Simulation summary

Q: What does r2SCAN+rVV10 give for an O atom (in CO; bonded to C) of the adsorbed product of the step Ru(dmbd)(CO)3 → Ru(dmbd)(CO)2* + CO* (dmbd = 2,3-dimethylbutadiene) on clean Rh(111) (coverage 1.01 per nm²) (remark: the product may have lower forms)?
A: The d_O-C is 1.19 Å and the z coordinate relative to the highest non-hydrogen atom of the slab without adsorbate is 2.6 Å.

Task: estimate the r2SCAN-D4//ωB97X-D3(BJ) result for dissociative electron capture by gaseous AlH₃(CO) to give AlH₂(CO) + H⁻ (remark: not checked against measurements).
Answer: thermodynamic threshold (T = 0 K) 2.21 eV